Calculated properties

## tetragonal BaCaO6Ti2 [P4mm], neutral titanium vacancy (5-fold site), 30-site supercell
GGA-PBE results
remark: doubtful: the result may have an error that comes from the set-up or the analysis
average outward displacement of the defect's nearest neighbors: 0.129 Å